* tetragonal MnSnNi6 intermetallic (space group P4/mmm, #123), 1/1 superlattice: DFT-PBEsol net spin moment 0.6 μB/atom
* NbCo4Cu (space group F-43m): DFT-PBEsol net spin moment 0.5 μB/atom
* BeMgCdSSe2 (space group Pmn21), 2 + 2 superlattice: optPBE-vdW CBM effective mass 0.20 m0
* chalcopyrite MgSiAs2 (space group I-42d): DFT (r2SCAN) E_f -0.4 eV per atom